According to a learned potential, in random cells that it relaxed and DFT didn't, AgMg2InS4 (Cm) (pair: In Mg) has a MLIP ordering energy (MLIP-relaxed cells, no DFT relaxation) of 31 meV atom⁻¹.
At the a learned potential, in random cells that it relaxed and DFT didn't level, Na<sub>2</sub>MgIn (F-43m) (pair: In Mg) shows a MLIP ordering energy (MLIP-relaxed cells, no DFT relaxation) of 26 meV atom⁻¹.
According to a learned potential, in random cells that it relaxed and DFT didn't, ZnSnSbP (Cc) (pair: P Sb) has a MLIP ordering energy (MLIP-relaxed cells, no DFT relaxation) of 17 meV atom⁻¹.